Q: What does HSE06 ΔSCF on r2SCAN+rVV10 geometries give for a surface Hf atom (bonded to 4 O, and to 2 O of the adsorbate; 0.8 Å below the adsorbate-free surface's top heavy atom) beside intact adsorbed CoCp(CO)2 on clean monoclinic HfO₂(001) slab (surface coverage 0.95 nm⁻²) (remark: its lab check passed, but had no case like this; the surface is metastable, as it has a lower form; its calibration, in a metal, may not carry over; a bond of the surface opens; less sure, as electrons probably drifted into a level that the hole pulls down; less sure for a transition metal in a compound)?
A: The core-level Hf 4f7/2 binding energy (from the vacuum level of the adsorbate-free surface, calibrated to one measured line) is 22.04 eV.